Computed values

When a (112̄0)-oriented AsNV₂ surface [P6₃/mmc] (film 6.1 angstroms in thickness) is calculated with PET-OMat-S (machine-learned potential), the surface energy is 1.51 J/m².

When a (110)-oriented CuInSn₂ surface [P4/mmm] (film 9.1 angstroms in thickness) is calculated with r²SCAN+SOC, the surface energy is 0.32 J/m².

When the (101) surface of tetragonal TlS [I4/mcm] (5.1 Å film) is calculated with PBEsol, the surface energy is 0.23 J/m².

When a (110)-oriented FePtSc₂ surface [P4/mmm] (film 11.2 angstroms in thickness) is calculated with HSE06 (remark: doubtful: it includes the strain energy of another functional's geometry), the surface energy is 0.78 J/m².

When a (112̄0)-oriented As₂GaIn surface [R3̄m] (film 7.7 angstroms in thickness) is calculated with r²SCAN+SOC (remark: doubtful: it includes the strain energy of another functional's geometry), the surface energy is 0.44 J/m².

We ran LDA on the (010) surface of AgCdInS3 [Cm] (6.1 Å film) (remark: doubtful: it includes the strain energy of another functional's geometry) and found that its surface energy is 0.59 J/m².

When the (010) surface of LaPd8In2 [P-1] (18.5 Å film) is calculated with r²SCAN+SOC (remark: doubtful: it includes the strain energy of another functional's geometry), the surface energy is 1.31 J/m².

We ran PBEsol on a (100)-oriented Ag₂Au₂Sr surface [I4/mmm] (film 4.1 angstroms in thickness) and found that its surface energy is 0.92 J/m².